First-principles data

LAK on r²SCAN geometries gives an O atom (bonded to 1 In and 2 Ga; 3.30 Å from the defect) at an O vacancy holding one H (charge +1; as H on metal; the missing O was bonded to 2 In and 1 Ga; nearest metals Ga at 1.8 Å, In at 2.3 Å, In at 2.7 Å, Zn at 3.2 Å and In at 3.5 Å) in underdense amorphous InGaZnO$_{4}$ of density 4.75 g/cm³ (remark: such values missed their lab check; a learned potential made the glass) a ¹⁷O quadrupolar coupling constant C_Q of 4.62 MHz.